Calculated properties

formula	symmetry	system	method	remark	result
monoclinic (P21/c) Hf0.5Zr0.5O2 with Nb on 6.25% of the cation sites and N on 3.12% of the anion sites	-	stress-free, one quasi-random Hf15Zr15Nb2O62N2 cell	DFT (r2SCAN)	not checked against measurements	orientationally averaged ε_∞ 4.90
gas-phase dissociation Fe(iPr-amd)⁺ → Fe + iPr-amd⁺ (rearranged)	-	iPr-amd: N,N'-diisopropylacetamidinato	ωB97M-V//ωB97X-D3(BJ)	not checked against measurements	energy change on dissociation at 0 K 2.56 eV
an isolated pair of neutral C and Pd atoms	-	lowest electronic state found, positive if the Pd end is positive	scalar-relativistic r²SCAN	-	net electric dipole at a pair distance of 1 Å -2.90 D; net electric dipole at a pair distance of 1.1 Å -2.20 D; net electric dipole at a pair distance of 1.2 Å -1.48 D; net electric dipole at a pair distance of 1.3 Å -0.77 D; net electric dipole at a pair distance of 1.4 Å -0.10 D; net electric dipole at a pair distance of 1.5 Å 0.51 D
diamond cubic Si	Fd-3m	Al on Si's site next to interstitial C, charge -1	DFT (r2SCAN)	such values missed their lab check; one k-point can split like atoms by about 0.3 eV; the frozen core may make Si's shifts 10 to 20% too large	Si 2p ΔBE (initial state, defective minus perfect crystal, 3-atom average at 4.0 Å from the defect center) -0.43 eV; Si 2p ΔBE (initial state, defective minus perfect crystal, 2-atom average at 4.4 Å from the defect center) -0.25 eV; Si 2p ΔBE (initial state, defective minus perfect crystal, 2-atom average at 4.7 Å from the defect center) -0.46 eV
ferroelectric orthorhombic HfO₂	-	tantalum atom occupying a hafnium lattice site, total magnetization (μB): 2 for q = -1, 1 for q = -2	HISS + one-dimensional multiphonon theory with HSE06 coupling	one charge is never the lowest (negative U); from an extrapolated curve; such values missed their lab check badly, and real capture can be far faster	electron trapping cross-section at 300 K, direct multiphonon mechanism, trap charge -1 before capture 5.7e-21 cm²
amorphous InGaZnO4 (cooled at 3 K/ps)	-	O atom (bonded to 1 In, 1 Ga and 1 Zn at 1.83 to 2.02 Å), defect-free, quenched sample 5	LAK on r²SCAN geometries	such values missed their lab check; a learned potential made the glass	¹⁷O quadrupole coupling constant (C_Q) 4.74 MHz
gas-phase dissociative ionization e⁻ + ZnMeBr → ZnMe + Br⁺ + 2 e⁻	-	-	CCSD(T)//ωB97X-D3(BJ)	not checked against measurements	0 K thermochemical limit for the reaction 15.86 eV
gas-phase ion-pair process e⁻ + Y(SH)₃ → Y(SH)₂⁺ + SH⁻ + e⁻	-	-	ωB97M-V//ωB97X-D3(BJ)	not checked against measurements	0 K thermochemical limit for the reaction 8.05 eV
SiCl2I2 adsorbed on Si-terminated TiSi(210) (axes b < c < a)	-	-	optB88-vdW//rev-vdW-DF2	the same calculation in rev-vdW-DF2 missed its lab check on binding energies; an adsorbate has partly split; some starts fell apart, so it may be short-lived	adsorption free energy in the harmonic approximation at 200 °C and 10 Pa -0.81 eV; adsorption free energy in the harmonic approximation at 300 °C and 10 Pa -0.54 eV; adsorption free energy in the harmonic approximation at 400 °C and 10 Pa -0.29 eV
W in place of one Ta atom 0.8 Å below the Si-terminated TaSi2(10-12) surface	-	-	BEEF-vdW on rescaled rev-vdW-DF2 geometries	the same calculation in rev-vdW-DF2 missed its lab check on pure metals	reaction energy ΔE for host + W(s) → W-substituted host + Ta(s) 0.38 eV; segregation energy ΔE_seg referenced to a like site 4.2 Å beneath the surface (negative values favour this site) -0.19 eV
interstitial F in a stack of orthorhombic Hf0.5Zr0.5O2 between TiN(111) electrodes	-	1.1 Å from the electrode's outer plane at interface 1, 6.3×10¹³ per cm²	LAK	one site in one model; not checked against measurements	E_f at the electrode's E_F (F₂ molecule reference) -4.79 eV
ZrCp(NMe2)3 adsorbed on hydroxylated monoclinic ZrO2(-111), with 4.5 bridging OH per nm²	-	molecular adsorption, coverage 0.75 nm⁻²	HSE06-D3//r²SCAN+rVV10	not checked against measurements	adsorption energy, negative when adsorption is favourable -1.81 eV